Simulation summary

gas-phase dissociation WOF4(NHMe2) → WOF4 + HNMe2 by PBE0-D3(BJ)//ωB97X-D3(BJ) (remark: not checked against measurements) => dissociation energy at 0 K 1.17 eV
zinc blende Al0.75Sc0.25N with Ti on 18.8% of the cation sites and compensating vacancies on 6.25% of the cation sites, stress-free, one quasi-random Al24Sc12Ti9N48 cell by r2SCAN+rVV10 => effective CN of N 3.5, mean bond length of nitrogen atoms 1.938 Å
butanal adsorbed on amorphous SiO2 with 4.1 F per nm², coverage 0.69 per nm², reacted: its O on 1 Si, 1 of its C on 1 O, inserted into a surface bond, and in the surface 1 Si-O bond opened by RPBE-D3//r2SCAN+rVV10 (remark: not checked against measurements; one small patch, and a learned potential made the glass; the surface is metastable, as it has a lower form; other products may be lower) => reactive adsorption energy from the gas (negative if exothermic) -0.84 eV
CH$_2$CHCCH* → CHCHCCH* + H* on Rh(211) by r2SCAN+rVV10//rev-vdW-DF2 (remark: the same calculation in rev-vdW-DF2 missed its lab check; the slab's lower magnetic state isn't used) => activation energy from the adsorbed reactant 0.59 eV, energy of the activated complex relative to the reactant in the gas phase -3.82 eV
N solute at the hcp Ru (21$\bar{3}$1) twin boundary, with 1.07 solute atoms per square nanometre by RPBE (remark: the same calculation in r2SCAN missed its lab check) => energy change on moving the solute from its most stable bulk Ru site to the most stable segregation site (negative if bound) -1.59 eV
YTe2 (P4/nmm), r2SCAN structure by HSE06 + Boltzmann transport with a constant mean free path (remark: not checked against measurements; without dispersion, so weakly bound layers or chains may lie too far apart) => relative resistivity change in a transverse magnetic field (orbital effect, averaged over three axes, B times mean free path of 100 T nm) 1.0 %, relative resistivity change in a transverse magnetic field (orbital effect, averaged over three axes, B times mean free path of 1000 T nm) 50 %, orbital Δρ$_∥$/ρ$_0$ averaged over three axes at Bℓ = 100 T·nm 0.19 %, orbital Δρ$_∥$/ρ$_0$ averaged over three axes at Bℓ = 1000 T·nm 4.0 %
hydroxylated β-Ga$_2$O$_3$(010) with a terminal-OH coverage of 5.8 per nm² and a bridging-OH coverage of 5.8 per nm², reaction O-H* + SnI4 → O-SnI3* + HI (first ligand exchange), A = 1.37 nm² per surface cell by rev-vdW-DF2//r2SCAN+rVV10 (remark: not checked against measurements) => E$_{ads}$ of the unreacted molecule (negative = bound) -1.10 eV, E(separated products) − E(separated reactants) 0.08 eV, E$_{rxn}$ at the most stable site found (separated products vs. separated reactants) -0.21 eV, energy of reaction from isolated reactants to adsorbed products, before any product desorbs -0.36 eV, desorption energy E$_{des}$ (gaseous product) 0.44 eV
reaction NH* + O* → OH* + N* on Ni/Si-terminated NiSi(010) (axes b < a < c) by harmonic transition-state theory on optB88-vdW//rev-vdW-DF2 (remark: the same calculation in rev-vdW-DF2 missed its lab check on barriers) => lg(k$_f$/s⁻¹) at 200 °C, site-normalised, unit coverages -3.1, lg(k$_f$/s⁻¹) at 300 °C, site-normalised, unit coverages -0.3, lg(k$_f$/s⁻¹) at 400 °C, site-normalised, unit coverages 1.7, log10 of the reverse rate constant in s⁻¹ at 300 °C, per site at unit coverages 4.9
TiN (100), bare, reaction MoCl5 → MoCl4* + Cl* at a full inhibitor layer of hexafluoroacetylacetone (enol) (bound by Hhfac → C5HO2F6* + ½ H2; 2.8 per nm²), 1.78 nm² slab cell, gas phase at 10 Pa by transition-state theory on r2SCAN+rVV10 (remark: not checked against measurements; an unconfirmed saddle; the adsorbed precursor is ionized, so this holds only at about one per cell; with estimated vibrations) => activation energy for reaction out of the adsorbed state from the Arrhenius equation at 400 °C 0.80 eV, log10 of the forward prefactor in s⁻¹ at 400 °C, with the adsorbed state as the initial state 10.8, log10 of the surface reaction rate constant relative to the adsorbed state, k in s⁻¹, T = 400 °C 4.8, log₁₀ of the forward reaction rate per surface site (s⁻¹) at 400 °C, back reaction ignored -2.9
Cl⁻ production by DEA to gas-phase IrFCl$_3$ with IrFCl$_2$ as the neutral fragment by B2GP-PLYP-D3(BJ)//ωB97X-D3(BJ) (remark: not checked against measurements) => 0 K thermochemical limit for the reaction -1.08 eV
otherwise clean Si(001)-2×1, reaction SiH2* → SiH* + H* (decomposition of an adsorbed fragment; the group's H moves to a surface Si atom that is two bonds from its site) bridging the two atoms of one dimer (Si and Si), 2.36 nm² cell by transition-state theory on RPBE//r2SCAN+rVV10 (remark: r2SCAN+rVV10 missed its lab check on barriers; the path was followed in a higher electronic state) => log10(k/s⁻¹) at 400 °C 5.6, log10(k/s⁻¹) at 600 °C 7.3, log10(k/s⁻¹) at 800 °C 8.4, log10(k/s⁻¹) at 1000 °C 9.1
Sr$_2$Pt$_2$In (C2/c), relaxed using the r2SCAN functional, b the shortest axis and a the longest by HSE06 => ⟨v$_F$⟩ 5.20 ×10⁵ m/s
amorphous In2O3, In atom (bonded to 5 O; 3.02 Å from the defect) at an O vacancy holding two H (charge 0; as two H on metals; the missing O was bonded to 4 In; nearest metals In at 2.0 Å, In at 2.1 Å, In at 2.9 Å, In at 3.2 Å and In at 3.6 Å) by LAK on r2SCAN geometries (remark: such values missed their lab check, which had only other elements; a learned potential made the glass; the structure isn't a minimum in HSE06; the sign means little, as η is near 1) => ¹¹⁵In quadrupolar coupling constant C_Q -296 MHz
NH$_3$ on a-Al$_2$O$_3$ with 7.2 F per nm², coverage 0.90 × 10¹⁴ cm⁻², molecular state by rev-vdW-DF2//r2SCAN+rVV10 (remark: not checked against measurements; one small patch, and a learned potential made the glass; the surface is metastable, as it has a lower form; a bond of the surface opens) => E$_{ad}$ (negative values indicate attraction to the surface) -1.66 eV
dissociation of adsorbed SiCl$_2$I into SiCl$_2$* and I* on Si-terminated Mo$_3$Si(110) by RPBE//rev-vdW-DF2 => activation energy from the adsorbed reactant 0.11 eV
vacancy on an outer site of N in free-standing monolayer WSi2N4 by r2SCAN+rVV10 (remark: not checked against measurements) => formation energy of the neutral defect relative to gas-phase N$_2$ 5.72 eV
amorphous In-Ga-Zn oxide (In:Ga:Zn = 3:1:2), Zn atom (neighbours O at 1.83, 1.89 and 2.00 Å; H at 1.69 Å; nearest metal Zn at 2.65 Å; 1.69 Å from the defect) at an O vacancy holding two H (charge +1; as two H on metals; the missing O was bonded to 2 In, 1 Ga and 1 Zn; nearest metals In at 2.1 Å, In at 2.1 Å, Ga at 2.3 Å, Zn at 2.8 Å and Ga at 3.3 Å) by LAK on r2SCAN geometries (remark: a learned potential made the glass; this form is never the stable one in HSE06) => s-channel spin population in the atom's projector augmented-wave sphere -0.015 electrons, p component of the local spin magnetization in the PAW sphere 0.015 electrons, l = 2 spin population in the atom's PAW augmentation sphere 0.096 electrons
CH3CH2CH2CH adsorbed on Al-terminated RuAl(100) by rev-vdW-DF2 (remark: this method missed its lab check) => formation energy referenced to gas-phase CH$_4$ and H$_2$ 2.88 eV
rs-Al$_{0.67}$Sc$_{0.33}$N doped with 18.8 cat.% Mg and compensated by V_N on 6.25% of the N sites, zero external stress, random alloy modelled by one Al$_{23}$Sc$_{16}$Mg$_9$N$_{45}$ SQS by HSE06 on r2SCAN+rVV10 geometries (remark: the same calculation in r2SCAN+rVV10 missed its lab check) => energy relative to the wurtzite-type (B4) structure -41.9 meV per formula unit
low-density non-crystalline InGaZnO$_4$ (mass density 4.75 g/cm³), O atom (bonded to 2 Ga and 1 Zn; 3.98 Å from the defect) at interstitial H (charge -1; as H on metal; nearest metals Ga at 1.6 Å, Zn at 2.4 Å, Ga at 3.3 Å, Zn at 3.4 Å and Zn at 3.5 Å) by LAK on r2SCAN geometries (remark: such values missed their lab check; a learned potential made the glass; usually not the lowest form at this charge) => oxygen-17 quadrupolar coupling C_Q 4.60 MHz
hexagonal 2H-MoS$_2$ (P63/mmc) with S sites 2.08% occupied by As (7.7×10²⁰ dopants/cm³), layered bulk, periodic dopants (q = 0), undoped r2SCAN+rVV10 cell, w/o SOC by r2SCAN on r2SCAN+rVV10 geometries (remark: not checked against measurements) => energy of the conduction valley at K relative to the band edge (undoped host) 0.064 eV, change on doping in the energy of the conduction valley at K relative to the band edge 0.021 eV
a-MoO$_3$ with 4.1 OH/nm² (Mo native oxide model), reaction O-H* + Hf(NMe2)4 → O-Hf(NMe2)3* + HNMe2 (Hf(NMe2)4 = tetrakis(dimethylamido)hafnium) at a full inhibitor layer of aniline (bound by aniline + OH* → C6H6N* + H2O; 2.7 per nm²), 1.46 nm² slab cell, gas phase at 10 Pa by transition-state theory on optB88-vdW//r2SCAN+rVV10 (remark: not checked against measurements; a structure isn't fully relaxed; from a constrained structure, not a true saddle; its electronic state is in doubt; one patch of a glass that a learned potential made; with estimated vibrations) => base-10 logarithm of the per-site net rate in s⁻¹ at 150 °C, assuming no competing reactions -1.6, base-10 logarithm of the per-site net rate in s⁻¹ at 250 °C, assuming no competing reactions 1.2, base-10 logarithm of the per-site net rate in s⁻¹ at 350 °C, assuming no competing reactions 2.1
gaseous PCl2(NHtBu), name: (tert-butylamino)dichlorophosphine by ωB97M-V//ωB97X-D3(BJ) (remark: not checked against measurements) => IE_v 9.40 eV, adiabatic electron affinity for forming the anion as weakly bound fragments 1.04 eV, negative-ion vertical detachment energy (ion made up of loosely held fragments) 3.92 eV
V_O defect in the interface region of a-Al$_2$O$_3$ on a-InGa$_3$Zn$_2$O$_8$, 2.6 Å into the a-InGa$_3$Zn$_2$O$_8$ from interface 1 by HSE06 (remark: one site in one model; a metastable level; the glass itself may hold the carrier; this method missed its lab check) => (+1/0) charge transition level above the a-InGa$_3$Zn$_2$O$_8$ VBM 2.07 eV